First-principles data

Crystal & Symmetry & Case & Theory & Remark & Result \\
\hline
Ni5Si & C2/m & at the lattice parameters of Cu5Si & r²SCAN & - & mean nearest-neighbor separation 2.487 Å; mean Ni-site bond distance (CN = 12) 2.543 Å \\
TlRbLi2TeSe & Pm & (001) in-plane biaxial strain of -1.5% & GGA-PBEsol & - & longest Te bond length in the first coordination shell 2.898 Å; perpendicular strain ε_⊥ along the (001) normal 0.872 % \\
orthorhombic tridymite (SiO2) & C2221 & shear strain of +5.4% between the [001] and [100] directions & GLLB-SC & doubtful & hole effective mass (harmonic mean over directions) 2.617 m₀ \\
Zr3IrCoNiAl3 & P-6 & (0001) in-plane biaxial strain of +2.4% & r²SCAN & - & perpendicular strain ε_⊥ along the (0001) normal -3.613 % \\
GdBiSO2 & Cm & - & SCAN0 & - & largest local spin magnetic moment μ_spin 6.870 μB \\
LaMnTiSi2 & I-4m2 & - & PBEsol+DMFT & - & maximum PM-phase persistent d-shell moment 1.909 μB; instantaneous d-shell moment (maximum over sites) 2.662 μB; mass enhancement m*/m 3.262 \\
Ti2ZrTaW4Si4 & Amm2 & - & r²SCAN & - & compression modulus 223 GPa \\
orthorhombic FeSi2 & - & (010) in-plane biaxial strain of -1% & mTASK & doubtful & m_e* 4.50 m₀ \\